formula  symmetry  case  theory  remark  result
I4/mmm Mn2Au(001) on Fm-3m HfN(100)  -  -  r2SCAN+rVV10  -  ideal work of separation 3.72 J/m²; shortest interfacial contact distance 2.03 Å; work function of the film minus that of the substrate 1.65 eV
Ba deposited on HfSiO₄  -  -  r²SCAN  a learned potential made the glass  work function of the metal surface exposed by separating the interface 2.28 eV
AlP(110)/Cu₃NbS₄(110) interface  -  -  r2SCAN+rVV10  -  ideal work of separation 0.834 J/m²; shortest interfacial contact distance 2.22 Å; interfacial dipole -1.09 eV
ε-NbN  P6₃/mmc  partner: Zn(0001)  r2SCAN+rVV10  -  Wad on Zn(0001) (r²SCAN+rVV10) 2.30 J/m²; r2SCAN+rVV10 wetting ratio with Zn(0001) 1.94; interface energy with Zn(0001) (r2SCAN+rVV10) 1.17 J/m²
P63/mmc Tl(10-10) on P63mc GaN(11-20)  -  -  r2SCAN+rVV10  this method failed a lab check: work of separation  ideal work of separation 0.895 J/m²
MgS(100) on a BaO₂(001) substrate  -  -  r2SCAN+rVV10 with HSE06 band edges  -  valence band step from the substrate to the film 1.21 eV; conduction band step from the substrate to the film 1.18 eV
YRe₄P₂  P4₂/mnm  -  r²SCAN  with spin-orbit coupling  signed distance to the hull of all other phases (positive above) 49 meV per atom
β-Al0.75In0.25GaO3/β-Al1.5Ga0.5O3 on β-AlGaO3(001)  -  -  a dielectric-dependent hybrid+SOC  -  conduction band step from the first layer to the second layer 0.951 eV; calculated band gap of the first layer 5.63 eV; calculated band gap of the second layer 6.91 eV